First-principles data

binary-encounter-Bethe (BEB) theory on G0W0 levels//ωB97X-D3(BJ) gives gaseous GaMe3(thf) (name: trimethyl(tetrahydrofuran)gallium) (remark: not checked against measurements) an electron energy at which the ionization cross section peaks of 75 eV.
r2SCAN + T-matrix gives a substitutional Bi impurity at the C site in zinc blende carborundum (charge state +1) (remark: not checked against measurements; the defect's scattering is probably a little low; a charged defect's resonance can depend on the cell's size) a ν$_{res}$, lowest resonant scattering frequency of phonons, sharp or broad, from phase shifts of 3.1 THz.
optB88-vdW on rev-vdW-DF2 geometries predicts that an ordered monolayer of the carboxylic acid C7H5F9O2 (R-COOH → RCOO* + ½ H2, R = 1H,1H,2H,2H-perfluorohexyl) on pristine (111) facet of Au (molecules packed at 3.43 per nm², 1 to a cell) (remark: not checked against measurements; noisy by about 0.05 eV; without the herringbone reconstruction) has a work function of the bare surface of 5.49 eV.
harmonic transition-state theory on r2SCAN+rVV10//rev-vdW-DF2 gives the reaction SiH3N(CH3)2* → N(CH3)2* + SiH3* on Ni/Si-terminated NiSi(111) precovered with 3.5 N(CH3)2 per nm² (supercell area of 1.16 nm²) (remark: the same calculation in rev-vdW-DF2 missed its lab check on clean surfaces' barriers; an adsorbed state may be short-lived; the barrier may be far too high, as the path may not begin at the reactant's lowest pose; the layer rearranges into a higher form than its reference, and a lower one may exist; getting through the layer probably has a higher barrier; may be too fast, as any rise to the separated fragments isn't counted) a log10 of the forward rate constant in s⁻¹ at 200 °C of 4.5, a log10 of the forward rate constant in s⁻¹ at 300 °C of 5.4 and a log10 of the forward rate constant in s⁻¹ at 400 °C of 6.1.
DFT-HSE06 gives a substitutional F impurity at the O site in zircon (ZrSiO$_4$) (charge 0, spin 1/2, about Cs symmetry, nucleus: Zr with 7 O at 2.06 to 2.28 Å and 1 F at 2.28 Å, 3.91 Å from the atom with the most spin) (remark: not checked against measurements; this charge is never the stable one) a C$_Q$(⁹¹Zr) of -36.1 MHz and a quadrupolar asymmetry parameter η$_Q$ of 0.06.
rev-vdW-DF2 gives the band of the symmetric N-H stretch of weakly hydrogen-bonded NH2 bonded to Ga (4 modes per cell) at the reacting site before the step N-H* + HfCl4 → N-HfCl3* + HCl on GaN(10-10) with 1 ML NH$_2$ atop surface Ga and 1 ML H atop surface N (one per site) (1.0 nm² surface cell) (remark: not checked against measurements) an I$_{IR}$ per cell (E ⊥ surface) of 0.1 km/mol.
HISS predicts that the Sn–N complex (Sn$_{\mathrm{Si}}$–N$_{\mathrm{Si}}$) in c-elemental silicon (μ$_{tot}$(q = +1) = 0 μB, μ$_{tot}$(q = 0) = 1 μB) has a ΔQ (+1/0) of 3.05 amu^½ Å and a largest atomic displacement between the +1 and 0 charge states of 0.38 Å.
RPBE//r2SCAN+rVV10 gives the reaction InCl3(THF)2* + 3 H* (on O) → In vacancy holding 3 H + InCl3(THF)2(g) at a top In atom (originally bonded to 5 O) on bare bixbyite In$_2$O$_3$(111) surface (1.78 nm² supercell) (remark: not checked against measurements; a state may be metastable) an etch product desorption energy of -0.01 eV.
r2SCAN on r2SCAN+rVV10 geometries predicts that the adsorbed product of the step O-H* + ZnEt2 → O-ZnEt* + C2H6 on GaAs(110), with one OH on each top Ga and one H on each top As (coverage 0.74 per nm²) (remark: the surface is metastable, as it has a lower form; the product may have lower forms) has an adsorbate-induced vacuum level shift relative to the adsorbate-free surface of 0.03 eV.
r2SCAN molecular dynamics gives the recoil ejection of SiCl from the surface of Si0.5Ge0.5(100)-(2×1), with one H on each dimer atom, then modified (H replaced by Cl: 4.9 per nm²) (kick along the outward normal to the group SiCl as a whole, which has 3 Si-Ge bonds to the surface and whose Si lies 2.03 Å below the highest atom, 1.22 nm² cell at 0 K, one trajectory after a recoil of 7.965 eV) a backward pull on the SiCl unit 120.3 fs into the trajectory of 0.63 eV/Å, a backward pull on the SiCl unit 148.9 fs into the trajectory of 0.43 eV/Å and a backward pull on the SiCl unit 181.9 fs into the trajectory of 0.25 eV/Å.
r2SCAN+rVV10 with PBEsol's Born charges and ε∞ gives the perovskite compound KTaO$_3$ ((111) orientation, film under +2% biaxial strain, in Cm, with pseudocubic a ≤ b ≤ c, single domain, 0 K, constant-strain (clamped)) (remark: this method missed its lab check; functionals disagree on how polar it is; seems to include a switch that may be irreversible; the cell is polar, so this may be a frozen ferroelectric's response; the soft mode is very sensitive to the pseudopotentials) an effective out-of-plane k value over ±1 MV/cm of 249, an induced out-of-plane polarisation at a field of 1 MV/cm, in the stiffer sense of 19.37 μC cm⁻² and a stored energy density at an out-of-plane field of 1 MV/cm in the stiffer direction of 7.70 J/cm³.
DFT-HSE06 gives an N atom (bonded to 2 Si at 1.80 to 1.82 Å and 1 Ga at 2.06 Å; 0.0 Å from the defect's centre; 1.2 Å into the amorphous Si3N4 from the interface at the Ga face (0001) of GaN) at an N dangling bond (backed by two Si and one Ga) (charge +1; 1.2 Å into the amorphous Si3N4 from the interface at the Ga face (0001) of GaN) in a stack of Si3N4 on the polar faces of GaN (remark: one small model of the interface; its carriers may lie in a trap of the stack's own) a q$_{IAO}$(N) in the ground state of -0.72 e.
DFT-r2SCAN gives tetragonal niobium trialuminide (space group I4/mmm) (D0₂₂-type, [110] shear on (001), only the resolved shear stress nonzero) a lowest phonon frequency at 14% shear strain (small-supercell wavevectors, translational modes excluded, negative if imaginary) of 3.40 THz and a lowest phonon frequency at 17.5% shear strain (small-supercell wavevectors, translational modes excluded, negative if imaginary) of 2.33 THz.
DFT-r2SCAN gives the oxygen vacancy complexed with NH in the vicinity of the SiO$_2$/InGaZnO$_4$ interface (both amorphous, model 2) (1.3 Å deep in a-InGaZnO$_4$, measured from interface 2) (remark: one site in one model; the glass itself may hold the carrier; the passivant doesn't stay bonded at the defect; the defect moves or rebonds away from this site; includes a wider rearrangement of the stack; an unsure charge correction; the same calculation in HSE06 missed its lab check) a thermodynamic charge-state transition energy (+6/+5) measured from the valence band top of amorphous InGaZnO$_4$ of 0.67 eV and a thermodynamic charge-state transition energy (+5/0) measured from the valence band top of amorphous InGaZnO$_4$ of 1.12 eV.
ωB97M-V//ωB97X-D3(BJ) predicts that the gas-phase fragmentation of ZnCl(NiPr$_2$)⁺ to neutral ZnCl and a rearranged NiPr$_2$⁺ ion (remark: not checked against measurements) has an E$_{diss}$ at 0 K of 0.09 eV.
ωB97M-V//ωB97X-D3(BJ) predicts that the gas-phase reaction SiCl3(CH2CH2CH3) + SiF(OSiH3)3 → SiFCl2(CH2CH2CH3) + SiCl(OSiH3)3 (second reactant: a molecular model of a fluoride; surface modeled: silica) (remark: not checked against measurements) has a reaction Gibbs energy Δ$_r$G at 100 °C and 1 bar of -3.0 kJ/mol, a reaction Gibbs energy Δ$_r$G at 200 °C and 1 bar of -4.0 kJ/mol, a reaction Gibbs energy Δ$_r$G at 300 °C and 1 bar of -4.8 kJ/mol and a reaction Gibbs energy Δ$_r$G at 400 °C and 1 bar of -5.6 kJ/mol.